Computed values

Formula, Symmetry, Functional, Result
monoclinic ZrPN3, "C2/c, no. 15", DFT-r2SCAN, mean net atomic charge of Zr from Bader analysis 2.48 e; mean net atomic charge of P from Bader analysis 3.58 e; mean net atomic charge of N from Bader analysis -2.02 e
La2Ir3ZnSn4, P-4m2, DFT-r2SCAN, mean net atomic charge of La from Bader analysis 1.62 e; mean net atomic charge of Ir from Bader analysis -1.48 e; mean net atomic charge of Zn from Bader analysis 0.03 e; mean net atomic charge of Sn from Bader analysis 0.29 e
tetragonal SrAg6Sb2, "P4/mmm, no. 123", DFT-r2SCAN, mean net atomic charge of Sr from Bader analysis 1.46 e; mean net atomic charge of Ag from Bader analysis -0.05 e; mean net atomic charge of Sb from Bader analysis -0.59 e
SrSn, Cmcm, DFT-r2SCAN, mean net atomic charge of Sr from Bader analysis 1.33 e; mean net atomic charge of Sn from Bader analysis -1.33 e
monoclinic Ni5Pd2Pt5, "C2/m, no. 12", DFT-r2SCAN, mean net atomic charge of Ni from Bader analysis 0.41 e; mean net atomic charge of Pd from Bader analysis -0.07 e; mean net atomic charge of Pt from Bader analysis -0.38 e
monoclinic BaAgAuGeSe4, "C2, no. 5", r2SCAN+rVV10, mean net atomic charge of Ag from Bader analysis 0.30 e; mean net atomic charge of Ba from Bader analysis 1.51 e; mean net atomic charge of Au from Bader analysis -0.05 e; mean net atomic charge of Ge from Bader analysis 1.03 e; mean net atomic charge of Se from Bader analysis -0.70 e
triclinic C10H12ClNO2, "P-1, no. 2", r2SCAN+rVV10, mean net atomic charge of C from Bader analysis 0.29 e; mean net atomic charge of H from Bader analysis 0.09 e; mean net atomic charge of O from Bader analysis -1.20 e; mean net atomic charge of N from Bader analysis -1.30 e; mean net atomic charge of Cl from Bader analysis -0.28 e
monoclinic Na3CeY2S6, "C2/m, no. 12", DFT-r2SCAN, mean net atomic charge of Na from Bader analysis 0.87 e; mean net atomic charge of Ce from Bader analysis 1.87 e; mean net atomic charge of Y from Bader analysis 2.04 e; mean net atomic charge of S from Bader analysis -1.42 e
tetragonal Hf2AuIn, "P4/mmm, no. 123", DFT-r2SCAN, mean net atomic charge of Hf from Bader analysis 1.14 e; mean net atomic charge of Au from Bader analysis -1.45 e; mean net atomic charge of In from Bader analysis -0.83 e
hexagonal EuLuSi4N7, "P6_3mc, no. 186", DFT-r2SCAN, mean net atomic charge of Eu from Bader analysis 1.53 e; mean net atomic charge of Lu from Bader analysis 2.13 e; mean net atomic charge of Si from Bader analysis 3.15 e; mean net atomic charge of N from Bader analysis -2.32 e
cubic gallium fluoride, "Fd-3m, no. 227", DFT-r2SCAN, mean net atomic charge of Ga from Bader analysis 2.24 e; mean net atomic charge of F from Bader analysis -0.75 e
monoclinic calcium metaphosphate, "P2_1/c, no. 14", DFT-r2SCAN, mean net atomic charge of Ca from Bader analysis 1.70 e; mean net atomic charge of P from Bader analysis 3.89 e; mean net atomic charge of O from Bader analysis -1.58 e
KPuO2(CO3), P63/mmc, r2SCAN+U, mean net atomic charge of K from Bader analysis 0.89 e; mean net atomic charge of Pu from Bader analysis 2.51 e; mean net atomic charge of C from Bader analysis 2.36 e; mean net atomic charge of O from Bader analysis -1.15 e
PdCu4Au5, P4/mmm, DFT-r2SCAN, mean net atomic charge of Pd from Bader analysis 0.05 e; mean net atomic charge of Cu from Bader analysis 0.38 e; mean net atomic charge of Au from Bader analysis -0.31 e
monoclinic La4Ni2Pd, "Cc, no. 9", DFT-r2SCAN, mean net atomic charge of La from Bader analysis 1.09 e; mean net atomic charge of Ni from Bader analysis -1.42 e; mean net atomic charge of Pd from Bader analysis -1.51 e
RbK4CuO2Se, P4/mmm, r2SCAN+rVV10, mean net atomic charge of Rb from Bader analysis 0.78 e; mean net atomic charge of K from Bader analysis 0.79 e; mean net atomic charge of Cu from Bader analysis 0.28 e; mean net atomic charge of O from Bader analysis -1.34 e; mean net atomic charge of Se from Bader analysis -1.53 e
CoZnSn, Cmcm, DFT-r2SCAN, mean net atomic charge of Co from Bader analysis -0.36 e; mean net atomic charge of Zn from Bader analysis 0.12 e; mean net atomic charge of Sn from Bader analysis 0.23 e
orthorhombic FeNiRh4, "Pmmm, no. 47", DFT-r2SCAN, mean net atomic charge of Fe from Bader analysis 0.64 e; mean net atomic charge of Ni from Bader analysis 0.19 e; mean net atomic charge of Rh from Bader analysis -0.21 e
tetragonal Hf4Co4Si7, "I4/mmm, no. 139", DFT-r2SCAN, mean net atomic charge of Hf from Bader analysis 1.44 e; mean net atomic charge of Co from Bader analysis -0.67 e; mean net atomic charge of Si from Bader analysis -0.44 e
hexagonal LiMg4Fe2H13, "P6_3/mmc, no. 194", DFT-r2SCAN, mean net atomic charge of Li from Bader analysis 0.90 e; mean net atomic charge of Mg from Bader analysis 1.69 e; mean net atomic charge of Fe from Bader analysis 0.06 e; mean net atomic charge of H from Bader analysis -0.60 e
orthorhombic ZrNi4, "Imma, no. 74", DFT-r2SCAN, mean net atomic charge of Zr from Bader analysis 1.63 e; mean net atomic charge of Ni from Bader analysis -0.41 e
BaSrO2, P4/mmm, DFT-r2SCAN, mean net atomic charge of Ba from Bader analysis 1.46 e; mean net atomic charge of Sr from Bader analysis 1.55 e; mean net atomic charge of O from Bader analysis -1.51 e
tetragonal Cs3Ge2I7, "I4/mmm, no. 139", r2SCAN+rVV10, mean net atomic charge of Cs from Bader analysis 0.84 e; mean net atomic charge of Ge from Bader analysis 0.74 e; mean net atomic charge of I from Bader analysis -0.57 e
monoclinic Lu2Co3Si5, "C2/c, no. 15", DFT-r2SCAN, mean net atomic charge of Lu from Bader analysis 1.64 e; mean net atomic charge of Co from Bader analysis -0.85 e; mean net atomic charge of Si from Bader analysis -0.15 e
Ag2ZnZr2F14, C2/m, DFT-r2SCAN, mean net atomic charge of Ag from Bader analysis 1.33 e; mean net atomic charge of Zn from Bader analysis 1.57 e; mean net atomic charge of Zr from Bader analysis 2.91 e; mean net atomic charge of F from Bader analysis -0.72 e
orthorhombic Ta2Nb10RhAu3, "Pmmm, no. 47", DFT-r2SCAN, mean net atomic charge of Ta from Bader analysis 0.53 e; mean net atomic charge of Nb from Bader analysis 0.61 e; mean net atomic charge of Rh from Bader analysis -1.71 e; mean net atomic charge of Au from Bader analysis -1.81 e
orthorhombic (H3O)SO3F, "Pnma, no. 62", r2SCAN+rVV10, mean net atomic charge of H from Bader analysis 0.69 e; mean net atomic charge of S from Bader analysis 4.08 e; mean net atomic charge of O from Bader analysis -1.36 e; mean net atomic charge of F from Bader analysis -0.73 e
Y4Rh7P6, Im-3m, DFT-r2SCAN, mean net atomic charge of Y from Bader analysis 1.79 e; mean net atomic charge of Rh from Bader analysis -0.44 e; mean net atomic charge of P from Bader analysis -0.67 e
tetragonal Zr2Ni2InBi, "I-42d, no. 122", DFT-r2SCAN, mean net atomic charge of Zr from Bader analysis 1.52 e; mean net atomic charge of Ni from Bader analysis -1.09 e; mean net atomic charge of In from Bader analysis -0.29 e; mean net atomic charge of Bi from Bader analysis -0.57 e
tetragonal Fe9ZnGe2, "I4/mmm, no. 139", DFT-r2SCAN, mean net atomic charge of Fe from Bader analysis 0.10 e; mean net atomic charge of Zn from Bader analysis -0.08 e; mean net atomic charge of Ge from Bader analysis -0.41 e
rutile NiF2, P42/mnm, r2SCAN+U, mean net atomic charge of Ni from Bader analysis 1.51 e; mean net atomic charge of F from Bader analysis -0.75 e
monoclinic Ba2Ru3B5, "C2, no. 5", DFT-r2SCAN, mean net atomic charge of Ba from Bader analysis 1.20 e; mean net atomic charge of Ru from Bader analysis -0.22 e; mean net atomic charge of B from Bader analysis -0.35 e